compound; space group; case; functional; remark; result
K2SnHfSe4; P2/m; -; DFT (PBEsol); -; "shear modulus (Hill average) 24.24 GPa; Young's modulus (Hill average) 59.93 GPa; Poisson's ratio (Hill average) 0.236; longitudinal speed of sound in a polycrystal 3.656 km/s; transverse speed of sound in a polycrystal 2.148 km/s; elastic Debye temperature 235.4 K"
BaPtInSn2; Imm2; -; DFT (PBEsol); -; "longitudinal speed of sound in a polycrystal 3.445 km/s; transverse speed of sound in a polycrystal 1.759 km/s; elastic Debye temperature 197.2 K"
PdAu4Sn; C2/m; biaxially strained by +2.25% in the (010) plane; DFT (r2SCAN); -; "density of states within about 0.2 eV of the Fermi level 0.329 states/eV per atom; energy relative to the unstrained cell 4.783 meV/atom; mean in-plane stress, positive in tension 1.615 GPa"
BaPb3O4; I4mm; ε_[100] = +1.5%, uniaxial; hybrid DFT (HSE06); -; calculated smallest direct gap 3.052 eV
Cs5CuO2Te; P4/mmm; -; MACE-MPA-0 (machine-learned potential); -; bulk modulus 20 GPa
Zr3Mo; Cmmm; -; DFT (r2SCAN); -; "density 7.412 g/cm³; mean distance to the nearest neighbour 2.937 Å; lattice constant a 7.224 Å; lattice constant b 13.46 Å; lattice constant c 3.405 Å; mean distance from the Zr site to its first shell of neighbours 3.175 Å"
Sn4Se3S3; P2/m; -; PET-MAD-S 1.6 (machine-learned potential); doubtful: it includes the strain energy of another functional's geometry; formation energy -0.41 eV/atom
YSc3Al4Ge4; Cm; -; DFT (r2SCAN); -; formation energy -0.66 eV/atom